DFT results

[RPBE ΔSCF on r²SCAN+rVV10 geometries] bare Rh(111) surface, surface Rh atom (bonded to 9 Rh, and to I of the adsorbate; 0.1 Å above the adsorbate-free surface's top heavy atom; one of 3 alike) beside intact adsorbed HI, coverage 1.01 × 10¹⁴ cm⁻² (remark: its lab check passed, but had no case like this; at best metastable, as a reacted form is lower): core-level Rh 3d5/2 binding energy (from the Fermi level, calibrated to one measured line) = 306.87 eV, core-level Rh 3d5/2 binding-energy shift (relative to the substrate's own line) = -0.35 eV